Q: What does r2SCAN+D3(BJ)-ATM give for the (010) face of monoclinic Ag2GeS3 (Cc) (t_film = 18.1 Å)?
A: The surface energy is 0.48 J/m².

Q: What does DFT-PBEsol give for the (100) face of tetragonal Y2InSn2 (P4/mbm) (t_film = 7.7 Å)?
A: The surface energy is 0.86 J/m².

Q: What does rMS-RPBEl give for the (11-20) face of trigonal KLi2LuSb2 (P-3m1) (t_film = 9.2 Å) (remark: doubtful: it includes the strain energy of another functional's geometry)?
A: The surface energy is 0.38 J/m².

Task: estimate the DFT-r2SCAN result for the (010) surface of Ag2SiSeTe2 (Cmc21) (11.1 Å film).
Answer: surface energy 0.19 J/m²

Q: What does PET-OMat-S (machine-learned potential) give for the (100) face of double perovskite Sr2CuWO6 (t_film = 8.0 Å)?
A: The surface energy is 0.86 J/m².

Task: estimate the DFT-PBEsol result for the (10-10) face of trigonal Ba2PdSn6 (P-3m1) (t_film = 17.8 Å).
Answer: surface energy 0.45 J/m²

Task: estimate the DFT-PBEsol result for the (10-10) face of hexagonal CuAuO2 (P6_3/mmc) (t_film = 12.9 Å) (remark: doubtful).
Answer: surface energy 0.41 J/m²

Q: What does PET-MAD-S 1.6 (machine-learned potential) give for the (100) face of orthorhombic Ge9C (Imm2) (t_film = 7.7 Å)?
A: The surface energy is 1.10 J/m².

Task: estimate the DFT-PBEsol result for the (110) face of tetragonal Ca2AuGa (P4/mmm) (t_film = 5.0 Å).
Answer: surface energy 0.69 J/m²

Q: What does DFT-PBEsol give for the (100) face of tetragonal Cu2InFeSe4 (I-42m) (t_film = 8.5 Å)?
A: The surface energy is 0.64 J/m².

Task: estimate the DFT-PBEsol result for the (100) face of tetragonal Rb2HgGeSe4 (I-4) (t_film = 11.6 Å).
Answer: surface energy 0.18 J/m²

Q: What does SCAN+rVV10 give for the (001) face of monoclinic KGaSe2 (C2/c) (t_film = 5.4 Å) (remark: doubtful: it includes the strain energy of another functional's geometry)?
A: The surface energy is 0.37 J/m².